Simulation summary

We ran LDA on RP-structured Ca₅Zr₄O₁₃ (fully relaxed, space group Cmc2_1, axes of the ideal Ruddlesden-Popper cell with a ≤ b) (remark: not checked against measurements) and found that its mean polar displacement of Zr along a is 0.023 Å, its mean polar displacement of Zr along b is 0.023 Å, its mean polar displacement of Zr along c is 0.000 Å and its ionic polarization from formal charges is 8.9 μC/cm².